With r²SCAN, we obtain for Fe$_{55}$Zr$_8$B$_{19}$P$_{18}$ metallic glass (at.%) (remark: a learned potential made the glass) a ρ of 6.536 g/cm3, a mean coordination number (MCN) of 11.0, an avg. bond length of 2.489 Å and a per-atom formation energy of -0.215 eV atom⁻¹. With r²SCAN, we obtain for Co$_{72}$B$_9$P$_{19}$ metallic glass (at.%) (remark: a learned potential made the glass) a ρ of 7.858 g/cm3, a mean coordination number (MCN) of 11.6, an avg. bond length of 2.428 Å and a per-atom formation energy of -0.120 eV atom⁻¹.